Calculated properties

With r2SCAN+D3(BJ), we obtain for RbCaCO3F [No. 187] (remark: doubtful) a harmonic mean of the directional hole effective masses of 1.608 m_0.
With r2SCAN, we obtain for K3In2Br5 [No. 139] (-1.2% (100) biaxial strain) (remark: doubtful) a harmonic mean of the directional hole effective masses of 0.449 m_0.
With PBEsol, we obtain for KNa2PO4 [No. 121] (remark: doubtful) a harmonic mean of the directional hole effective masses of 4.291 m_0.
Calculations on KSrP [No. 129] with TASK yield a harmonic mean of the directional hole effective masses of 1.244 m_0 and an optical transition energy (median) of 5.670 eV.